- InGaSeS [No. 6]: HISS calculated band gap 1.44 eV